DFT results

## alpha-Li2O, electrons
HSE06+SOC results
Seebeck coefficient at 600 K (doping 1e+18 per cm³): -594 μV/K
Seebeck coefficient at 600 K (doping 1e+19 per cm³): -397 μV/K
Seebeck coefficient at 600 K (doping 1e+20 per cm³): -207 μV/K
Seebeck coefficient at 600 K (doping 1e+21 per cm³): -66 μV/K

## AlKF4 (P21/m, no. 11), holes
HSE06+SOC results
remark: The holes are so heavy that they may hop rather than move in bands, which the calculation assumes
Seebeck coefficient at 600 K (doping 1e+18 per cm³): 840 μV/K
Seebeck coefficient at 600 K (doping 1e+19 per cm³): 641 μV/K
Seebeck coefficient at 600 K (doping 1e+20 per cm³): 443 μV/K
Seebeck coefficient at 600 K (doping 1e+21 per cm³): 242 μV/K